First-principles data

[r²SCAN] rock-salt MgO, arsenic replacing oxygen, charge +1, 2 unpaired electrons: separation between the arsenic atom and each of its 6 nearest magnesium atoms = 2.36 Å, As–Mg stretching force constant for the 6 nearest Mg neighbors = 8.7 eV/Å²